PBE0 gives the lithium lanthanum aluminum oxide Li2LaAlO4 (I-42m, #121) ((110) biaxial strain, ε = +2.4%) a calculated energy gap of 7.15 eV. DFT (PBEsol) gives FeCo2Pd (P4mm) a calculated energy gap of 0.00 eV. As measured, Si0.5Ge0.5 (alloy, amorphous) has an optical gap of 1.43 eV (film, hydrogenated a-Si,Ge:H, about 50 at.% Ge, magnetron sputtered, Tauc plot). HSE06 hybrid DFT predicts that SiGe (R-3m, #166) has a calculated energy gap of 0.98 eV. HSEsol gives SrCuBr4 (I4/mcm) a calculated energy gap of 1.33 eV. DFT-LDA predicts that the tin scandium telluride Sn2Sc2Te5 (P-3m1, #164) has a calculated energy gap of 0.15 eV. Experiment gives unstrained Zr3N4 (cubic Th3P4 type, I-43d) a band gap of 1.6 eV (direct; spectroscopy combined with theory, soft X-ray spectroscopy). evGW0@r²SCAN predicts that the zirconium nitride Zr3N4 (R-3m, #166) ((0001) biaxial strain, ε = +1.6%) has a calculated energy gap of 1.56 eV. HISS predicts that Mn2N (P63/mmc) (at 2 GPa) has a calculated energy gap of 0.00 eV. evGW@r²SCAN gives In3GaP2As2 (Amm2, #38) (+3.38% [100]/[010] shear strain) a calculated energy gap of 0.81 eV. GW (G0W0@r²SCAN) predicts that InGa2P2As (I-4m2) has a calculated energy gap of 1.68 eV. GW (G0W0@PBEsol) predicts that SrMoO4 (Cmcm) has a calculated energy gap of 6.42 eV. r²SCAN+D3(BJ) predicts that Mg2GaPN4 (Pmn21, #31) ((001) biaxial strain, ε = +1.6%) has a calculated energy gap of 3.01 eV. PBEsol+U gives intermetallic SrScIr4 (F-43m, #216) (constrained to the SrYIr4 lattice) a calculated energy gap of 0.00 eV. SCAN predicts that the strontium titanium aluminum oxide Sr2TiAlO6 (Fm-3m, #225) has a calculated energy gap of 0.00 eV. HSE06 hybrid DFT predicts that intermetallic CsKIn2Pb2 (P4mm, #99) (+1.12% [100]/[001] shear strain) has a calculated energy gap of 0.00 eV. DD-r²SCANH predicts that Hg2Zn4TeSSe4 (C2, #5) (+1.2% [100]/[010] shear strain) has a calculated energy gap of 1.44 eV. HSE12 predicts that Sc3Ir2Cu (Cmmm) has a calculated energy gap of 0.00 eV. HSE06 hybrid DFT predicts that the potassium zinc chloride K2ZnCl4 (I4/mmm, #139) (constrained to the Rb2ZnCl4 lattice) has a calculated energy gap of 4.67 eV. vdW-DF-cx predicts that NaGaH4 (F-43m) has a calculated energy gap of 4.47 eV. HSE12s+SOC gives Ti4Ru3Ag (Pmmm) (on the lattice of Ti4Ru3Cu) a calculated energy gap of 0.00 eV. LDA (VWN) predicts that intermetallic BaMgHg2Al2 (P-3m1, #164) has a calculated energy gap of 0.00 eV. DFT (PBEsol) predicts that AlAsO4 (P3121, #152) has a calculated energy gap of 4.12 eV. WC gives intermetallic Sc3RhIn2 (P4/mmm, #123) a calculated energy gap of 0.00 eV. rVV10 gives the hafnium zirconium tin sulfide HfZrSnS6 (Cm, #8) a calculated energy gap of 0.51 eV. CAM-B3LYP predicts that TiOsAl2 (F-43m) has a calculated energy gap of 3.09 eV.